Simulation summary

[B3LYP-D4/C-PCM with 12 explicit outer waters] [In(C3H4N2)2(H2O)4]³⁺ dissolved in water, octahedral, singlet, ligand bound by 2 ring N, protonated at ring N ×2; ligand, in any protonation state: pyrazole: mean bond length from In to the ligand's ring N = 2.218 Å, mean bond length from In to water = 2.219 Å, number of hydrogen bonds donated to the outer waters = 9, number of hydrogen bonds accepted from the outer waters = 1
[B3LYP-D4/C-PCM with 12 explicit outer waters] [In(C3H3NS)(H2O)5]³⁺ dissolved in water, octahedral, singlet, ligand bound by 1 ring N; ligand, in any protonation state: thiazole: mean bond length from In to the ligand's ring N = 2.216 Å, mean bond length from In to water = 2.213 Å, number of hydrogen bonds donated to the outer waters = 10, number of hydrogen bonds accepted from the outer waters = 1
[B3LYP-D4/C-PCM with 12 explicit outer waters] [In(C2H4N4)(H2O)5]³⁺ dissolved in water, octahedral, singlet, ligand bound by 1 ring N, protonated at ring N; ligand, in any protonation state: 3-amino-1,2,4-triazole: mean bond length from In to the ligand's ring N = 2.210 Å, mean bond length from In to water = 2.209 Å, number of hydrogen bonds donated to the outer waters = 11, number of hydrogen bonds accepted from the outer waters = 2